Calculated properties

Task: estimate the r²SCAN result for cubic WRu2Li (space group Fm-3m) (same cell size and shape as WRu2Zn).
Answer: ρ(300 K) 20.4 μΩ·cm

Q: What does r²SCAN give for orthorhombic ZnSc2In (space group Cmcm) (remark: doubtful: the cells may differ in a second way, such as a distortion that only some of them made, so their differences needn't come from the stated change)?
A: The ρ(300 K) is 27.5 μΩ·cm.

Q: What does GGA-PBEsol give for tetragonal CaAgCu (space group P4/nmm)?
A: The ρ(300 K) is 8.3 μΩ·cm.

Task: estimate the GGA-PBEsol result for orthorhombic HfAu4Al (space group Cmmm).
Answer: ρ(300 K) 13.8 μΩ·cm

Task: estimate the r²SCAN result for SrIn5 (space group P6/mmm).
Answer: ρ(300 K) 38.8 μΩ·cm

Task: estimate the GGA-PBEsol result for rhombohedral Mg2Sc2Ag3 (space group R-3m).
Answer: ρ(300 K) 28.0 μΩ·cm

Task: estimate the GGA-PBEsol result for orthorhombic AuPt (space group Pmmn).
Answer: ρ(300 K) 9.1 μΩ·cm
In the lab, Au0.5Pt0.5 (alloy) shows a resistivity of 43.5 μΩ cm (quenched single-phase solid solution, approximate maximum near 50% Au).

Q: What does r²SCAN give for orthorhombic MoW2 (space group Cmme)?
A: The ρ(300 K) is 5.9 μΩ·cm.